Simulation summary

At the a hydrogen-like model (on r²SCAN's band mass) level, the Ga_{i} defect in Ga2O5Sr2 (Pbca) (remark: a hydrogen-like estimate) shows a donor level below the CBM of 0.04 eV.
According to DD-RSH-CAM, ethanedinitrile (Pbca) has a calculated E_gap of 8.52 eV.
At the HSE06 level, Mg8N6Zn (P-1) shows a calculated min. direct gap of 2.51 eV.
At the GGA-PBEsol level, the (130) AlCNb3 surface (Cmcm) shows an E_vac − EF of 4.42 eV.